Calculated properties

Q: What does r2SCAN give for ordered W0.75Mo0.25Os (space group No. 25)?
A: The shear modulus is 118 GPa and the Young's modulus is 319 GPa.

Q: What does r2SCAN give for Sc2Hf2InGaN2 (space group P3m1)?
A: The shear modulus is 97 GPa and the Young's modulus is 234 GPa.

Q: What does PBEsol give for Sc2Cu3Zn8Al6 (space group R-3m)?
A: The shear modulus is 65 GPa and the Young's modulus is 161 GPa.

Task: estimate the r2SCAN result for LiCa3Al6O12 (space group R3m).
Answer: shear modulus 29 GPa and Young's modulus 72 GPa

Task: estimate the r²SCAN+rVV10 result for Cd3Ge2Te3Se2 (space group R3m).
Answer: shear modulus 18 GPa and Young's modulus 47 GPa

Q: What does r2SCAN give for Sr3Mg2CdZn3Sb6 (space group No. 157)?
A: The shear modulus is 24 GPa and the Young's modulus is 62 GPa.

Task: estimate the r²SCAN+rVV10 result for GePo (space group No. 198).
Answer: shear modulus 23 GPa and Young's modulus 56 GPa

Q: What does r²SCAN+rVV10 give for monoclinic As2Se3 (space group No. 14)?
A: The shear modulus is 13 GPa and the Young's modulus is 33 GPa.
In experiments on As2Se3 (amorphous), the shear modulus is 7.1 GPa (ultrasonic sound velocity) and the Young's modulus is 18.5 GPa.